First-principles data

We ran rigid-ion Morse (force field) on TiGeO₄ [Cm] (remark: doubtful: it relaxed to a cell whose proportions differ from the given one's by over 8%) and found that its average volume per atom is 11.6 Å^3/atom.

When NbSnS₃Se [Pm] is calculated with r2SCAN+rVV10, the near-Fermi-level density of states (DOS, window half-width ≈ 0.2 eV) is 0.418 states/eV per atom.

We ran DFT-LDA on MnIn2S2Se2 [C2] (spins 120° spiral) and found that its largest single-site spin moment (m_max) is 4.321 Bohr magnetons and its ΔE vs. the calculation with initially parallel spins is -20.22 meV per Mn atom.

When ordered Mg₀.₅Zn₀.₅Se₀.₇₅Te₀.₂₅ [P3m1] is calculated with r2SCAN meta-GGA, the lowest optical phonon frequency at Γ (imaginary shown as negative) is 36.46 1/cm.

In the lab, unstrained AgGaS2 (I-42d) shows a band gap of 2.62 eV (298 K). We ran HSE06 hybrid DFT on chalcopyrite AgGaS₂ [I4̄2d] (+2% uniaxial strain along [100]) and found that its theoretical smallest valence-to-conduction band gap at the same k-point is 2.272 eV, its elastic strain energy is 1.140 meV per atom and its longitudinal stress in uniaxial tension (+) or compression (−) is 0.882 GPa.

We ran DFT (PBEsol) on CeCoSb2 [P4/nmm] (+1.6% biaxial strain in the (110) plane) and found that its (110) out-of-plane strain is -0.766 %.

When Ti₂W₂Cu₃ [P3m1] is calculated with EAM (force field), the average volume per atom is 14.8 Å^3/atom.

When Zr2TiMoN4 [P2/m] (+1.5% biaxial strain in the (100) plane) is calculated with r2SCAN meta-GGA, the theoretical band gap is 0.00 eV.